Simulation summary

[PBEsol] NiSi2, (311) film, about 15 Å thick: work function φ = 4.9 eV
[WC] MoRu₂Co intermetallic (#187), (112̄0) face, film thickness 6.7 Å: work function φ = 4.0 eV
[r²SCAN] Ge₃Te₄ (#166), ultrathin sheet, 1 monolayer (remark: doubtful): work function φ = 4.9 eV
[r2SCAN+SOC] RhPt intermetallic (#166), (101̄1) face, film thickness 4.7 Å: work function φ = 5.4 eV
[r2SCAN+SOC] ZrAuCu intermetallic (#187), (112̄0) face, film thickness 13.4 Å: work function φ = 4.3 eV
[HISS] InAl₂C (indium aluminum carbide) (#194), (101̄0) face, film thickness 10.8 Å: work function φ = 3.8 eV
[PBEsol] Y₃IrAu₂In₃ intermetallic (#189), (101̄0) face, film thickness 19.8 Å: work function φ = 3.5 eV
[r2SCAN+D3(BJ)-ATM] Hf₃Pd₅ intermetallic (#123), (110) face, film thickness 4.8 Å: work function φ = 4.1 eV
[PBEsol] Sn₃S₄Se₂, As_{Se} in a sheet, 16.7% As substitution (remark: doubtful): work function φ = 5.9 eV
[BLYP] TiPd₂Au₄ intermetallic (#12), (100) face, film thickness 4.5 Å: work function φ = 4.6 eV
[PBEsol] YScAu2Ge2 (P3m1), (11-20) surface, 8.7 Å film: work function φ = 4.2 eV
[PBEsol] PdAuBi₄ intermetallic (#14), (010) face, film thickness 10.2 Å (remark: doubtful: this method may have relaxed the cell to another structure than the given one): work function φ = 3.9 eV
[LDA+SOC] hcp elemental tin(0001) surface (#194), film thickness 10.7 Å: work function φ = 4.4 eV; vs experiment: Sn (phase not stated): work function = 4.42 eV (relatively uncertain value, contact potential difference)
[PBEsol] U₂Pt₂In intermetallic (#127), (100) face, film thickness 11.5 Å (remark: not the ground state): work function φ = 3.3 eV
[LDA] La₃Rh₂NiSn₃ intermetallic (#189), (101̄0) face, film thickness 6.5 Å: work function φ = 2.8 eV
[SOGGA] CoCr₂Se₄ (cobalt chromium selenide) (#12), (001) face, film thickness 16.3 Å: work function φ = 4.7 eV
[PBEsol] perovskite RuYO₃(001) surface, film thickness 10.2 Å (remark: doubtful: the cells may be in different spin or electronic states, so their differences needn't come from the stated change): work function φ = 4.0 eV
[LDA] VSn (I4/mmm), (001) surface, 22.3 Å film: work function φ = 4.6 eV
[r²SCAN] AuIn intermetallic (#194), (101̄0) face, film thickness 3.7 Å: work function φ = 4.1 eV
[PBEsol+SOC] MnNiS₄ (manganese nickel sulfide) (#12), ultrathin sheet, 2 layers thick: work function φ = 5.8 eV
[r²SCAN] Ta₃W₃Mo intermetallic (#160), (112̄0) face, film thickness 11.3 Å: work function φ = 4.8 eV
[PBEsol] Au₂Ag₆Sb (gold silver antimonide) (#71), (010) face, film thickness 17.4 Å: work function φ = 4.2 eV
[HSE06] CoCu₅Sn₆ intermetallic (#148), (112̄0) face, film thickness 3.5 Å (remark: doubtful): work function φ = 4.3 eV
[PBEsol] Ag₂Al₃ intermetallic (#166), (101̄1) face, film thickness 10.2 Å: work function φ = 4.3 eV
[HISS] hexagonal vanadium disilicide(112̄0) surface, film thickness 7.5 Å: work function φ = 4.5 eV; vs experiment: VSi2 (P6222): work function = 3.2 eV (298 K)
[PBEsol] Cr₄Ni intermetallic (#69), (010) face, film thickness 7.7 Å: work function φ = 4.9 eV
[PBEsol] PtCu4Ga (P-3m1), (11-20) surface, 8.3 Å film: work function φ = 4.9 eV
[HSE06] La6RhCo2 (P-31m), (11-20) surface, 3.5 Å film: work function φ = 2.8 eV
[LDA] AuAg₄Al intermetallic (#65), (100) face, film thickness 7.8 Å: work function φ = 4.8 eV
[PBEsol] Nb4RhPt3 (P4/mmm), (110) surface, 3.9 Å film: work function φ = 4.3 eV
[PBEsol] Ti₂NbIn intermetallic (#123), (110) face, film thickness 9.4 Å: work function φ = 4.5 eV
[PBEsol] Sc2Pt4AlGe (Amm2), (010) surface, 8.8 Å film: work function φ = 4.1 eV